DFT results

Calculations on a Si atom (in Cl3H2HfO3Si; bonded to O and 3 Cl) of the adsorbed product of the step Hf-O-H* + SiCl4 → Hf-O-SiCl3* + HCl (earlier: HfCl4 binds at O-H and loses Cl as HCl, then H2O replaces the grafted group's Cl with OH, releasing HCl (three times)) on α-cristobalite SiO2(101) with 4.9 single silanols per nm² (coverage 0.61 per nm²) with r2SCAN ΔSCF on r2SCAN+rVV10 geometries (remark: not checked against measurements; the product may have lower forms) yield a Si 2p3/2 BE shift from Si with 4 bonded Cl neighbors in SiCl₄ vapor of -1.28 eV, an initial-state term of ΔEB(Si 2p3/2) relative to Si attached to 4 Cl in SiCl₄ gas of -0.72 eV and a screening term in ΔEB(Si 2p3/2) relative to Si bound to 4 Cl in SiCl₄(g) of -0.56 eV.